Calculated properties

r2SCAN-D4 on a saddle from the learned potential OrbMol-v2 predicts that the gas-phase protolysis WO(NH2)Cl3 + NH3 → WO(NH2)2Cl2 + HCl (remark: not checked against measurements; DFT didn't confirm this saddle) has an electronic energy of the singlet transition state relative to the separated reactants of 5.6 kJ/mol.
PBE0-D3(BJ) on a saddle from the learned potential OrbMol-v2 predicts that the gas-phase reaction Si(OCH3)3(CH2CH2CH3) + Si(OH)(OSiH3)3 → Si(OH)(OCH3)2(CH2CH2CH3) + Si(OCH3)(OSiH3)3 (second reactant: a molecular model of a lone silanol; surface modeled: silica) (remark: not checked against measurements; DFT didn't confirm this saddle) has a relative electronic energy of the singlet TS for step 2 of 2 (separated reactants taken as zero) of 28.5 kJ/mol.
PBE0-D3(BJ) on a saddle from the learned potential OrbMol-v2 predicts that the gas-phase reaction Si(CH3)2(N(CH3)2)2 + Si(OH)3(Si(OH)3) → Si(CH3)2(N(CH3)2)(Si(OH)3) + Si(OH)3(N(CH3)2) (second reactant: a molecular model of an oxygen vacancy, which is an Si-Si bond; surface modeled: silica) (remark: not checked against measurements; DFT didn't confirm this saddle) has an electronic energy of the singlet transition state relative to the separated reactants of 124.0 kJ/mol.
PBE0-D3(BJ) on a saddle from the learned potential OrbMol-v2 predicts that the bimolecular oxidative-addition reaction between CuI(g) and CH3CH2I(g) producing Cu(C2H5)I2(g) (remark: not checked against measurements; DFT didn't confirm this saddle; backside and radical paths weren't searched) has an electronic energy of the singlet transition state relative to the separated reactants of -44.4 kJ/mol.